## zinc blende InP in No. 216, O-for-P substitution (OP)
DFT-HSE06 results
remark: not converged with the cell's size; a charge may not be stable; this method missed its lab check
(0/1-) acceptor level above the valence band: 1.32 eV
(0/1-) acceptor level below the conduction band: 0.09 eV

## 4H-SiC in P63mc, interstitial Ag
DD-RSH-CAM results
remark: a lower state may be missing; less sure for a partly filled d or f shell; this method missed its lab check
(2+/1+) double donor level above the valence band: 0.53 eV
(2+/1+) double donor level below the conduction band: 2.81 eV

## alpha-GaN, In–vacancy complex (InGa–VN), total spin moment of 0 μB in the +1 charge state and 1 μB in the 0 charge state
DD-r2SCAN results
(1+/0) donor level above the valence band: 3.24 eV
(1+/0) donor level below the conduction band: 0.45 eV

## interstitial Ru solute atom in organically modified silicate glass (SiCOH) with two methyl groups to every three Si, mean of per-cell minimum-energy sites
DFT-r2SCAN results
remark: not checked against measurements; the glass is a bond-switching model
(2+/1+) double donor level above the valence band: 0.99 eV
(1+/0) donor level above the valence band: 2.43 eV
(0/1-) acceptor level above the valence band: 4.80 eV

## MgO in No. 225, vanadium-for-Mg substitution
G0W0@r2SCAN + r2SCAN relaxation energies results
remark: less sure for a partly filled d or f shell; an unsure finite-size correction; the host's gap may be too narrow; a doubtful quasiparticle; not converged with the cell's size; not checked against measurements
(3+/2+) triple donor level above the valence band: 1.36 eV

## beta-Si₃N₄ in No. 176, Ag interstitial defect (Agᵢ), most favourable atomic arrangement for each defect charge
DD-r2SCAN results
remark: not checked against measurements
(1+/0) donor level above the valence band: 5.21 eV
∂(ε(+1/0) − E_VBM)/∂P: 6 meV/GPa
shift per unit pressure of the (+1/0) trap depth measured from the conduction band edge, E_C − E_T: 8 meV/GPa

## wurtzite AlN in No. 186, As-for-N substitution (AsN), most favourable atomic arrangement for each defect charge
DFT-HSE06 results
remark: the spin is unsure; not checked against measurements
(2+/1+) double donor level above the valence band: 0.59 eV
∂(ε(+2/+1) − E_VBM)/∂P: 3 meV/GPa
shift per unit pressure of the (+2/+1) trap depth measured from the conduction band edge, E_C − E_T: 41 meV/GPa

## zinc blende ZnTe, As-for-Zn substitution (AsZn)
DFT-HSE06 results
remark: spin-orbit coupling matters here, and is left out; a charge may not be stable
(1+/0) donor level above the valence band: 1.26 eV
(1+/0) donor level below the conduction band: 1.07 eV
(0/1-) acceptor level above the valence band: 1.48 eV
(0/1-) acceptor level below the conduction band: 0.84 eV
(1-/3-) transition level above the valence band: 2.19 eV
(1-/3-) transition level below the conduction band: 0.14 eV
experimental value: ZnTe (F-43m): defect level above the valence band = 79 meV (for As, acceptor)